Simulation summary

r2SCAN run on intermetallic Al2Sc in Fd-3m finished: Fermi-level density of states D(EF) of the bulk crystal = 0.564 states/(eV atom)